DFT results

compound & case & theory & remark & net atomic charge on the attacked Ge (Bader) [e] & Bader charge of the leaving selenium [e] & q$_{Bader}$(Cl of the molecule) [e] & net Bader charge on the transferring H [e] \\
\hline
amorphous GeSe & reaction Ge-Se + HCl → Ge-Cl + H-Se of one molecule with one Ge-Se bond, at one 2.4 Å bond picked as typical, with the attacked Ge bonded to 2 Se and 2 Ge, and the leaving Se to 2 Ge at an angle of 96° to the bond, in the product & r2SCAN+rVV10 & a learned potential made the glass; the attacked bond doesn't fully break & 0.63 & -0.10 & -0.60 & -0.05 \\